Computed values

Within r2SCAN meta-GGA, a Ga atom (bonded to 4 O at 1.82 to 1.85 Å) in amorphous Ga-Zn-O with Ga:Zn = 2:1 (quenched sample no. 8, free of defects) (remark: such values missed their lab check; a learned potential made the glass) is found to have a C_Q(⁷¹Ga) of -7.6 MHz and an EFG tensor asymmetry of 0.29.
A Zn atom (bonded to 4 O; 2.45 Å from the defect) at interstitial H (charge +1; as a hydroxyl; nearest metals Zn at 2.4 Å, Zn at 2.5 Å, In at 2.6 Å, In at 2.7 Å and In at 2.7 Å) in amorphous In-Zn-O with In:Zn = 1:3 was studied in LAK on r2SCAN geometries (remark: such values missed their lab check; a learned potential made the glass), where its ⁶⁷Zn quadrupole coupling constant (C_Q) equals 19.8 MHz.